DFT-PBEsol gives a MnFe$_2$Ni$_3$(001) slab (P2/m) (12.2 Å film) a net magnetization of 1.62 Bohr magnetons per atom. DFT-PBE predicts that cobalt (Co) (Fm$\bar{3}$m) has a net magnetization of 1.64 Bohr magnetons per atom. In the lab, it shows a saturation moment per atom of 1.7 μB (fcc, approximate value). rev-vdW-DF2 predicts that a two-dimensional structure of ordered MnPS$_{1.5}$Te$_{1.5}$ (Cm) (2 layers) has a net magnetization of 0.87 Bohr magnetons per atom. DFT-PBE gives manganese telluride (MnTe) (P6$_3$/mmc) (remark: not the ground state) a net magnetization of 2.00 Bohr magnetons per atom. DFT-PBEsol predicts that a CoFe(100) slab (Cmmm) (4.2 Å film) has a net magnetization of 2.29 Bohr magnetons per atom. DFT (LDA) gives the (100) surface of FeCoNi (C2/m) (11.9 Å film) (remark: doubtful) a net magnetization of 1.20 Bohr magnetons per atom. DFT-r2SCAN predicts that a (001) slab of Fe$_2$Ni$_3$ (about 13 Å thick ({110} on the underlying cubic axes), with Pt for the outermost Ni) has a net magnetization of 1.60 Bohr magnetons per atom. DFT-PBE predicts that a CoCu(11$\bar{2}$0) slab (P$\bar{6}$m2) (7.4 Å film) has a net magnetization of 0.81 Bohr magnetons per atom. DFT-r2SCAN predicts that a B20-type manganese monogermanide(001) slab (7.1 Å film) has a net magnetization of 1.49 Bohr magnetons per atom. DFT-PBE gives MnFeNi (I4mm) (remark: not the ground state) a net magnetization of 1.25 Bohr magnetons per atom. DFT-PBE predicts that CuFeSe2 (P3m1) has a net magnetization of 0.95 Bohr magnetons per atom. WC predicts that MnCoPd6 (P4/mmm) has a net magnetization of 0.95 Bohr magnetons per atom.